First-principles data

Formula & Case & Theory & Remark & log10 of the uptake selectivity for Cu(111) over SiOCH (ratio of rates) at 250 °C & log10 of the uptake selectivity for Cu(111) over SiOCH (ratio of rates) at 350 °C \\
\hline
pristine Cu(111) against a methylated amorphous SiO2 model of SiOCH bearing 2.8 Si-CH3 and 1.4 OH groups per nm² & initial uptake of bis(ethylcyclopentadienyl)ruthenium after the inhibitor benzotriazole (100 Pa; a layer with a one-molecule gap in each cell wherever it stays), gas-phase precursor at a pressure of 10 Pa & transition-state theory on optB88-vdW//r2SCAN+rVV10 (no better than guessing on published processes) & r2SCAN+rVV10 missed its lab check on sticking probabilities; first steps on ideal surfaces, not a film's selectivity; one patch of a glass that a learned potential made; the slab may have a lower form; this approach missed its lab check on selectivity; uptake on Cu(111) may be too high; uptake on SiOCH may be too high & -6.8 & -6.4 \\